Computed values

Ga6Al4P8SbAs (Pm); PET-OMat-S (machine-learned potential); longitudinal speed of sound in a polycrystal 5.917 km/s; transverse speed of sound in a polycrystal 3.437 km/s; elastic Debye temperature 405.6 K
Rh5PtAl6 (C2/m), Sn dopant on an Al site (SnAl) (next to 6 Al, 1 Pt and 7 Rh), 1 in 18; EV93; density of states within about 0.4 eV of the Fermi level 0.321 states/eV per atom
TaNbWMo (F-43m), neutral Mo vacancy, 32-atom cell; OFR2; density of states within about 0.4 eV of the Fermi level 0.789 states/eV per atom
TiTa2Ru5Al2 (110) (P4/mmm), 8.7 Å film; MACE-MPA-0 (machine-learned potential); surface energy 2.15 J/m2
Ti2GaN (P63/mmc), Mo substituting for Ti, 1 in 16; OFR2 (remark: doubtful: it includes the strain energy of another functional's geometry); substitution energy 1.85 eV
YMn2PN (Cmcm); HSE06 hybrid DFT (remark: doubtful: it includes the strain energy of another functional's geometry); energy of formation -0.75 eV/atom
IrRh (110) (Pmmn), 6.6 Å film; r2SCAN meta-GGA; mean distance to the nearest neighbour 2.641 Å; distance between the film's outermost nuclei 4.339 Å; shortest distance between two atoms 2.630 Å
LaIr2PdAl4 (R-3m), Ni substituting for Al (13-fold site), 1 in 16; GGA-PBEsol; density of states within about 0.4 eV of the Fermi level 0.444 states/eV per atom
CaPd2PAs (I4mm), Si dopant on an As site (SiAs), 1 in 9; MS1; density of states within about 0.4 eV of the Fermi level 0.395 states/eV per atom
Sr2PdIn2Sn4 (I4/mmm), neutral In-on-Sn antisite, 36-atom cell, from the pure elements; r²SCAN+rVV10; defect formation energy -0.17 eV
MnSeF (P3m1), sheet, 2 layers; r2SCAN meta-GGA; net moment 1.33 μB/atom
La3Ir7Cu2 (C2/m), neutral Ir vacancy defect (VIr) (7-fold site), 36-atom cell, from the pure elements; r²SCAN+SOC (remark: doubtful: it includes the strain energy of another functional's geometry); defect formation energy 1.73 eV
Fe5Co2Pd2Ni (P4/mmm), Mn dopant on a Fe site (MnFe) (next to 4 Co, 4 Fe and 4 Pd), 20% Mn; r2SCAN meta-GGA; lattice constant a 2.760 Å; lattice constant c 16.43 Å; mean distance from the doped site to its 12 nearest neighbours 2.657 Å; change in volume per atom 1.329 %
GeSi5 (010) (P2_1/m), 5.8 Å film, hydrogen-capped; r2SCAN meta-GGA; surface energy relative to the bulk and H2 molecules 0.166 J/m²
Pd4Au3Al (I4/mmm), neutral Al on the Au site (AlAu) (next to 4 Al and 8 Pd), 32-atom cell; OFR2; density of states within about 0.4 eV of the Fermi level 0.294 states/eV per atom
LaPdSi (110) (I4_1md), 12.0 Å film; r²SCAN+D3(BJ)-ATM; density of states within about 0.2 eV of the Fermi level 0.489 states/eV per atom